With rev-vdW-DF2, we obtain for an ordered monolayer of the phosphonic acid C8H19O3P (R-PO(OH)2 → RPO3H* + H*, R = octyl, H* on a surface anion) on bare tetragonal SrTiO3(001), SrO-ended (4.95 molecules per nm², 3 per cell) (remark: this kind of calculation missed its lab check; such changes were mostly too negative) a vacuum level shift ΔE_vac on coating, excluding band bending of 1.72 eV. Calculations on an ordered monolayer of the phosphonic acid C6H7O3P (R-PO(OH)2 → RPO3H* + H*, R = phenyl, H* on a surface anion) on adsorbate-free MgO(100) (3.25 molecules per nm², 2 per cell) with r2SCAN+rVV10 on rev-vdW-DF2 geometries (remark: this kind of calculation missed its lab check; such changes were mostly too negative) yield a vacuum level shift ΔE_vac on coating, excluding band bending of 0.42 eV. Calculations on an ordered monolayer of the carboxylic acid C8H8O2 (R-COOH → RCOO* + ½ H2, R = benzyl) on adsorbate-free NiAl(110) (4.33 molecules per nm², 2 per cell) with optB88-vdW on rev-vdW-DF2 geometries (remark: this kind of calculation missed its lab check; such changes were mostly too negative; noisy by about 0.05 eV) yield a work-function modification Δϕ due to the coating of -1.60 eV. With BEEF-vdW on rev-vdW-DF2 geometries, we obtain for an ordered monolayer of the amine C4H11N (R-NH2 → RNH2*, R = butyl) on rutile TiO2, clean (110) surface (3.49 molecules per nm², 2 per cell) (remark: this kind of calculation missed its lab check; sensitive to the slab's thickness; such changes were mostly too negative) a vacuum level shift ΔE_vac on coating, excluding band bending of -2.05 eV. With BEEF-vdW on rev-vdW-DF2 geometries, we obtain for an ordered monolayer of the amine C4H11N (R-NH2 → RNH2*, R = butyl) on bare CoSi2(111), ending in a Si-Co-Si trilayer (5.47 molecules per nm², 2 per cell) (remark: this kind of calculation missed its lab check; such changes were mostly too negative; not every molecule is bonded to the surface) a work-function modification Δϕ due to the coating of -2.75 eV. Calculations on an ordered monolayer of the phosphonic acid C10H6F17O3P (R-PO(OH)2 → RPO3H* + H*, R = 1H,1H,2H,2H-perfluorodecyl, H* on a surface anion) on bare wurtzite ZnO(10-10) (1.99 molecules per nm², 1 per cell) with BEEF-vdW on rev-vdW-DF2 geometries (remark: this kind of calculation missed its lab check; such changes were mostly too negative) yield a vacuum level shift ΔE_vac on coating, excluding band bending of 0.55 eV. With BEEF-vdW on rev-vdW-DF2 geometries, we obtain for an ordered monolayer of the alcohol C8H18O (R-OH → RO* + H*, R = octyl, H* on a surface anion) on bare β-Ga2O3(010) (2.91 molecules per nm², 2 per cell) (remark: this kind of calculation missed its lab check; such changes were mostly too negative; includes a rearrangement of the surface) a vacuum level shift ΔE_vac on coating, excluding band bending of -0.01 eV. With optB88-vdW on rev-vdW-DF2 geometries, we obtain for an ordered monolayer of the carboxylic acid C19H38O2 (R-COOH → RCOO* + ½ H2, R = octadecyl) on bare β-Mo2N-type tetragonal W2N(001) (3.64 molecules per nm², 2 per cell) (remark: this kind of calculation missed its lab check; such changes were mostly too negative; noisy by about 0.05 eV) a work-function modification Δϕ due to the coating of -1.22 eV. Calculations on an ordered monolayer of the thiol C11H25NS (R-SH → RS* + ½ H2, R = 11-aminoundecyl) on clean Rh(111) (5.36 molecules per nm², 1 per cell) with rev-vdW-DF2 (remark: this kind of calculation missed its lab check; such changes were mostly too negative) yield a work-function modification Δϕ due to the coating of -2.23 eV. With optB88-vdW on rev-vdW-DF2 geometries, we obtain for an ordered monolayer of the carboxylic acid C13H10O2 (R-COOH → RCOO* + ½ H2, R = biphenyl-4-yl) on bare Pt(111) (5 molecules per nm², 2 per cell) (remark: this kind of calculation missed its lab check; such changes were mostly too negative; noisy by about 0.05 eV) a work-function modification Δϕ due to the coating of -2.38 eV. With rev-vdW-DF2, we obtain for an ordered monolayer of the phosphonic acid C7H9O3P (R-PO(OH)2 → RPO3H* + ½ H2, R = benzyl) on clean Ta(110) (3.72 molecules per nm², 2 per cell) (remark: this kind of calculation missed its lab check; such changes were mostly too negative) a work-function modification Δϕ due to the coating of -2.21 eV. Calculations on an ordered monolayer of the phosphonic acid C11H25O4P (R-PO(OH)2 → RPO3H* + ½ H2, R = 11-hydroxyundecyl) on bare Al(111) (4.15 molecules per nm², 2 per cell) with BEEF-vdW on rev-vdW-DF2 geometries (remark: this kind of calculation missed its lab check; such changes were mostly too negative; a thicker slab binds a little more weakly) yield a work-function modification Δϕ due to the coating of -1.78 eV. Calculations on an ordered monolayer of the thiol C6H6S (R-SH → RS* + H*, R = phenyl, H* on a surface anion) on bare α-Al2O3(1-102) (2.74 molecules per nm², 2 per cell) with rev-vdW-DF2 (remark: this kind of calculation missed its lab check; such changes were mostly too negative) yield a vacuum level shift ΔE_vac on coating, excluding band bending of 0.00 eV. With rev-vdW-DF2, we obtain for an ordered monolayer of the phosphonic acid C18H39O3P (R-PO(OH)2 → RPO3H* + ½ H2, R = octadecyl) on clean Pd(111) (5.09 molecules per nm², 1 per cell) (remark: this kind of calculation missed its lab check; r2SCAN+rVV10's magnetism here may be an artefact; such changes were mostly too negative) a work-function modification Δϕ due to the coating of -1.66 eV. With rev-vdW-DF2, we obtain for an ordered monolayer of the thiol C6H5F9S (R-SH → RS* + ½ H2, R = 1H,1H,2H,2H-perfluorohexyl) on clean Ir(111) (3.14 molecules per nm², 2 per cell) (remark: this kind of calculation missed its lab check; such changes were mostly too negative) a work-function modification Δϕ due to the coating of -0.54 eV. Calculations on an ordered monolayer of C6H6O (R-OH → RO* + ½ H2, R = phenyl) on adsorbate-free TiN(100) (3.74 molecules per nm², 1 per cell) with optB88-vdW on rev-vdW-DF2 geometries (remark: this kind of calculation missed its lab check; such changes were mostly too negative; noisy by about 0.05 eV) yield a work-function modification Δϕ due to the coating of 0.89 eV. Calculations on an ordered monolayer of the carboxylic acid C13H26O2 (R-COOH → RCOO* + ½ H2, R = dodecyl) on clean Ti(0001) (3.85 molecules per nm², 2 per cell) with rev-vdW-DF2 (remark: this kind of calculation missed its lab check; r2SCAN+rVV10's magnetism here may be an artefact; such changes were mostly too negative; a carboxylate has bent over, and binds through its carbon too; without spin, though the layer may be magnetic) yield a work-function modification Δϕ due to the coating of -1.44 eV. Calculations on an ordered monolayer of the phosphonic acid C6H6F9O3P (R-PO(OH)2 → RPO3H* + ½ H2, R = 1H,1H,2H,2H-perfluorohexyl) on clean Ru(0001) (3.17 molecules per nm², 2 per cell) with BEEF-vdW on rev-vdW-DF2 geometries (remark: this kind of calculation missed its lab check; such changes were mostly too negative) yield a work-function modification Δϕ due to the coating of -0.26 eV. Calculations on an ordered monolayer of the thiol C11H25NS (R-SH → RS* + ½ H2, R = 11-aminoundecyl) on adsorbate-free RuAl(110) (3.99 molecules per nm², 1 per cell) with r2SCAN+rVV10 on rev-vdW-DF2 geometries (remark: this kind of calculation missed its lab check; r2SCAN+rVV10's magnetism here may be an artefact; such changes were mostly too negative) yield a work-function modification Δϕ due to the coating of -0.46 eV. With BEEF-vdW on rev-vdW-DF2 geometries, we obtain for an ordered monolayer of the carboxylic acid C7HF5O2 (R-COOH → RCOO* + H*, R = pentafluorophenyl, H* on a surface anion) on pristine m-ZrO2(-111) (3.38 molecules per nm², 3 per cell) (remark: this kind of calculation missed its lab check; such changes were mostly too negative) a vacuum level shift ΔE_vac on coating, excluding band bending of 0.00 eV. Calculations on an ordered monolayer of the carboxylic acid C3H6O2 (R-COOH → RCOO* + H*, R = ethyl, H* on a surface anion) on rutile SnO2, clean (110) surface (4.66 molecules per nm², 2 per cell) with optB88-vdW on rev-vdW-DF2 geometries (remark: this kind of calculation missed its lab check; sensitive to the slab's thickness; such changes were mostly too negative; not every molecule is bonded to the surface; protons moved, so the layer isn't quite the equation's product) yield a vacuum level shift ΔE_vac on coating, excluding band bending of -2.43 eV. Calculations on an ordered monolayer of the carboxylic acid C19H38O2 (R-COOH → RCOO* + H*, R = octadecyl, H* on a surface anion) on bare La2O3(0001) in its hexagonal polymorph (2.99 molecules per nm², 2 per cell) with r2SCAN+rVV10 on rev-vdW-DF2 geometries (remark: this kind of calculation missed its lab check; such changes were mostly too negative; includes a rearrangement of the surface) yield a vacuum level shift ΔE_vac on coating, excluding band bending of -0.84 eV. Calculations on an ordered monolayer of C6H6O (R-OH → RO* + H*, R = phenyl, H* on a surface anion) on rutile GeO2, clean (110) surface (4.2 molecules per nm², 3 per cell) with rev-vdW-DF2 (remark: this kind of calculation missed its lab check; sensitive to the slab's thickness; such changes were mostly too negative; protons moved, so the layer isn't quite the equation's product) yield a vacuum level shift ΔE_vac on coating, excluding band bending of -1.60 eV. Calculations on an ordered monolayer of the sulfonic acid C4H10O3S (R-SO3H → RSO3* + ½ H2, R = butyl) on bare Au(111) (3.92 molecules per nm², 2 per cell) with r2SCAN+rVV10 on rev-vdW-DF2 geometries (remark: this kind of calculation missed its lab check; such changes were mostly too negative; without the herringbone reconstruction) yield a work-function modification Δϕ due to the coating of -0.14 eV. Calculations on an ordered monolayer of the phosphonic acid C4H11O3P (R-PO(OH)2 → RPO3H* + ½ H2, R = butyl) on bare WC(0001), ending in W (3.9 molecules per nm², 2 per cell) with BEEF-vdW on rev-vdW-DF2 geometries (remark: this kind of calculation missed its lab check; such changes were mostly too negative) yield a work-function modification Δϕ due to the coating of -2.64 eV. Calculations on an ordered monolayer of the carboxylic acid C19H38O2 (R-COOH → RCOO* + ½ H2, R = octadecyl) on pristine Ta-terminated θ-TaN (0001) surface (3.84 molecules per nm², 2 per cell) with BEEF-vdW on rev-vdW-DF2 geometries (remark: this kind of calculation missed its lab check; such changes were mostly too negative; a carboxylate has bent over, and binds through its carbon too; a packing with broken molecules is lower, so the layer may not last) yield a work-function modification Δϕ due to the coating of -2.26 eV. With r2SCAN+rVV10 on rev-vdW-DF2 geometries, we obtain for an ordered monolayer of the phosphonic acid C2H7O3P (R-PO(OH)2 → RPO3H* + ½ H2, R = ethyl) on clean Cu(111) (5.21 molecules per nm², 2 per cell) (remark: this kind of calculation missed its lab check; such changes were mostly too negative) a work-function modification Δϕ due to the coating of -1.16 eV. Calculations on an ordered monolayer of the phosphonic acid C8H19O3P (R-PO(OH)2 → RPO3H* + H*, R = octyl, H* on a surface anion) on adsorbate-free GaN(10-10) (2.43 molecules per nm², 2 per cell) with optB88-vdW on rev-vdW-DF2 geometries (remark: this kind of calculation missed its lab check; such changes were mostly too negative; protons moved, so the layer isn't quite the equation's product) yield a vacuum level shift ΔE_vac on coating, excluding band bending of 0.74 eV. With rev-vdW-DF2, we obtain for an ordered monolayer of the phosphonic acid C7H9O3P (R-PO(OH)2 → RPO3H* + ½ H2, R = benzyl) on bare Co(0001) (4.76 molecules per nm², 2 per cell) (remark: this kind of calculation missed its lab check; such changes were mostly too negative) a work-function modification Δϕ due to the coating of -1.54 eV. Calculations on an ordered monolayer of the thiol C11H25NS (R-SH → RS* + ½ H2, R = 11-aminoundecyl) on clean Mo(110) (4.77 molecules per nm², 1 per cell) with rev-vdW-DF2 (remark: this kind of calculation missed its lab check; such changes were mostly too negative) yield a work-function modification Δϕ due to the coating of -2.18 eV. Calculations on an ordered monolayer of the alkene C6H12 (Si-H* + R-CH=CH2 → Si-CH2CH2R*, R = butyl) on Si(110), with one H on each top Si atom (4.79 molecules per nm², 2 per cell) with rev-vdW-DF2 (remark: this kind of calculation missed its lab check; such changes were mostly too negative) yield a vacuum level shift ΔE_vac on coating, excluding band bending of -0.70 eV. With r2SCAN+rVV10 on rev-vdW-DF2 geometries, we obtain for an ordered monolayer of the phosphonic acid C2H7O3P (R-PO(OH)2 → RPO3H* + ½ H2, R = ethyl) on clean Ag(111) (3.47 molecules per nm², 1 per cell) (remark: this kind of calculation missed its lab check; such changes were mostly too negative) a work-function modification Δϕ due to the coating of -0.49 eV.